Computed values

* low-density a-InGaZnO₄ (ρ = 5.53 g/cm³), O atom (bonded to 1 In, 1 Ga and 1 Zn; 3.95 Å from the defect) at an O vacancy with one H 3.2 Å away (charge -1; as H on metal; the missing O was bonded to 3 In and 1 Ga; the metals nearest to the vacant site are Zn at 1.4 Å, In at 1.8 Å, In at 2.3 Å, Ga at 3.0 Å and Ga at 3.5 Å): LAK on r²SCAN geometries (remark: such values missed their lab check; a learned potential made the glass; metals trap two of the electrons, and in HSE06 such forms are almost never as stable as charge +1; includes a lasting rearrangement of the glass) ¹⁷O quadrupolar coupling constant C_Q 4.46 MHz
* amorphous indium gallium oxide with an atomic In:Ga ratio of 1:5, O atom (bonded to 3 Ga at 1.83 to 1.93 Å), pristine structure from quench run 6: r2SCAN (remark: such values missed their lab check; a learned potential made the glass) ¹⁷O quadrupolar coupling constant C_Q 5.21 MHz, EFG asymmetry parameter η 0.17
* amorphous In-Ga-Zn oxide (In:Ga:Zn = 1:2:1), O atom (bonded to 1 In and 2 Ga; 3.78 Å from the defect) at an O vacancy with two H 2.2 and 4.7 Å away (charge +2; as one H on metal and a hydroxyl; the missing O was bonded to 2 In, 1 Ga and 1 Zn; the metals nearest to the vacant site are Zn at 2.0 Å, Ga at 2.1 Å, In at 2.5 Å, In at 2.9 Å and Ga at 3.2 Å): LAK on r²SCAN geometries (remark: such values missed their lab check; a learned potential made the glass) ¹⁷O quadrupolar coupling constant C_Q 5.21 MHz
* amorphous indium gallium oxide with an atomic In:Ga ratio of 3:1, O atom (bonded to 3 In and 1 Ga; 2.97 Å from the defect) at an O vacancy (charge +2; the missing O was bonded to 2 In and 1 Ga; nearest metals In at 2.3 Å, Ga at 2.3 Å, In at 2.4 Å, Ga at 3.2 Å and In at 3.4 Å): r2SCAN (remark: such values missed their lab check; a learned potential made the glass; includes a lasting rearrangement of the glass) ¹⁷O quadrupolar coupling constant C_Q -2.86 MHz, EFG asymmetry parameter η 0.68